First-principles data

[PET-MAD-S 1.6 (machine-learned potential)] MgPtTe in F-43m: frequency of the lowest Γ-point optical mode (negative values denote imaginary frequencies) = 113.1 cm-1